Calculated properties

Boltzmann equation in r²SCAN predicts that silicon has a fraction of the phonon thermal conductivity carried by interband tunneling at 300 K (r2SCAN BTE) of 0.52 %, a lattice thermal conductivity anisotropy ratio κ<sub>max</sub>/κ<sub>min</sub> at 300 K (BTE, r2SCAN) of 1.00, a 300 K lattice thermal conductivity (LTC) in the lowest-κ direction from r2SCAN Boltzmann transport calculations of 159.79 W/m·K, a mean relative phonon linewidth at 300 K (BTE, r2SCAN) of 0.28 %, an average κ<sub>L</sub> at 300 K (BTE, r2SCAN) of 159.79 W/m·K and a r²SCAN κ<sub>l</sub>,avg at T = 300 K and grain size d = 20 nm of 17.5 W/m·K. Experimentally, it has a thermal conductivity of 157 W/(m K) (intrinsic, pure). r2SCAN meta-GGA gives the (110) face of Fe<sub>3</sub>Zn<sub>5</sub> (Cmmm) a work function of 4.45 eV. DD-r²SCANH with spin-orbit coupling predicts that CsTeSe3 (P21/c) has an offset of the lowest direct gap above the band gap computed with DD-r²SCANH of 0.23 eV. r²SCAN+rVV10 gives Ga<sub>2</sub>Ge<sub>2</sub>O<sub>7</sub> (P2<sub>1</sub>/c) a net magnetization of 0.00 μB per atom. r2SCAN meta-GGA predicts that 2H-YCuO<sub>2</sub> has a theoretical band gap of 2.96 eV. Measurements on YCuO2 (phase not stated) find an optical gap of 3.5 eV. r2SCAN meta-GGA gives Fe4RhSn (P4/mmm) a V/N of 13.5 Å³/atom. AMSET without the carriers' screening of phonons (r²SCAN's bands fitted to HSE06's, with spin-orbit coupling) gives chalcopyrite zinc silicon arsenide a fraction of hole scattering due to polar phonons in the pure crystal at 900 K of 86 %, a best-to-worst-axis S²σ ratio at 900 K from AMSET, at the hole concentration that maximises the best-axis S²σ of 1.1, a p-type PF_max (AMSET, best axis, 900 K) of 58.0 μW/(cm K²), an AMSET electrical conductivity at 900 K for a hole concentration of 10¹⁹ cm⁻³ of 77 S/cm and a μ<sub>p</sub> from AMSET at 900 K and 10¹⁹ holes/cm³ of 48 cm2/V·s. HSE06 hybrid DFT predicts that InAsTe3 (P21/m) has a V/N of 31.1 Å³/atom. r²SCAN+rVV10, harmonic predicts that ZnSnSbAs (Cc) has a 1D u<sub>rms</sub>(Sb) at 298 K (r2SCAN+rVV10) of 0.1049 angstrom. r2SCAN meta-GGA predicts that Ca<sub>2</sub>TiSnSi<sub>2</sub>O<sub>10</sub> (P-1) has a formation energy of -3.04 eV per atom. r2SCAN meta-GGA predicts that the (131) face of Sn<sub>5</sub>Te<sub>6</sub> (C2/m) has a work function of 4.71 eV. r2SCAN meta-GGA predicts that the (11-20) face of Sr<sub>3</sub>Sc(BO<sub>3</sub>)<sub>3</sub> (R-3) has a surface energy per unit area of 0.98 J m-2. r2SCAN meta-GGA gives AuInSe<sub>2</sub> (Cc) a V/N of 27.9 Å³/atom. strained cells' levels (r²SCAN, without spin-orbit coupling) predicts that Cd<sub>4</sub>BeIn<sub>2</sub>Te<sub>8</sub> (I-4m2) (temperature: 300, bands: hse06, carriers: electrons, doping: 19) has an electron deformation potential of 2.7 eV. r²SCAN+rVV10 predicts that CdBe<sub>2</sub>Se<sub>3</sub> (Fdd2) has a maximum directional lattice thermal conductivity at 300 K from the Boltzmann transport equation with r2SCAN of 6.85 W/m·K. r2SCAN meta-GGA gives La4Mg3Rh2 (P2/m) a net magnetization of 0.00 μB per atom. r²SCAN, for the best-conducting or the mean polarisation predicts that YZrN (P-6m2) (remark: above a zero of ε1 at 0.29 eV that is too damped to count) has a lowest plasmon energy ħω_p (highest-conductivity or averaged polarization) of 13.40 eV. r²SCAN+rVV10 gives MgCdZn<sub>2</sub>S<sub>4</sub> (I-42m) a formation energy of -1.08 eV per atom. G0W0@r²SCAN predicts that Sc<sub>3</sub>Se<sub>2</sub>S<sub>2</sub> (C2/m) has an inelastic lifetime τ of 2 eV electrons in the G0W0 approximation of 2.1 fs, a λ<sub>IMFP</sub> of electrons at an energy of 2 eV (G0W0) of 0.3 nm, a λ<sub>IMFP</sub> of electrons at an energy of 5 eV (G0W0) of 0.8 nm, a G0W0 hole lifetime at 2 eV of 20.1 fs and a hole λ<sub>inel</sub> (2 eV, G₀W₀) of 5.7 nm. r²SCAN with the gap of HSE06, with independent particles predicts that InGa<sub>2</sub>AlO<sub>6</sub> (Pna2<sub>1</sub>) has a largest principal refractive index at 450 nm of 1.92. PBE0 predicts that BaMgO<sub>2</sub> (P3<sub>1</sub>21) has a theoretical minimum direct band gap of 5.59 eV, a D<sub>calc</sub> of 4.76 g/cc and an energy relative to the most stable decomposition products of 45 meV atom⁻¹. the bands' velocities (r²SCAN, with PBEsol's spin-orbit correction) gives NbSiSb (P4/nmm) a r²SCAN intraband plasma frequency with spin-orbit coupling correction, if any of 2.19 eV. r2SCAN meta-GGA gives Sc2BC2 (I4/mmm) (spin-orbit: if heavy) a r2SCAN electron-phonon resistivity at 300 K in the lowest-resistivity direction, including any SOC correction of 12.26 micro-ohm cm, a maximum-to-minimum directional resistivity ratio from r2SCAN with any spin-orbit coupling correction of 2.47, an electrical resistivity due to phonon scattering at 77 K in the Ziman approximation, using r2SCAN with any correction for spin-orbit interaction of 0.92 micro-ohm cm, a r2SCAN phonon-limited temperature coefficient of resistivity α at 300 K with any correction for spin-orbit coupling of 0.493 % per K, a τ<sub>Drude</sub>(300 K) of 16.1 fs and an unscreened plasma frequency ω<sub>p</sub> from the r²SCAN functional of 3.86 eV. r²SCAN+rVV10 gives Cd4BeSe5 (I-4) a formation energy of -0.76 eV per atom.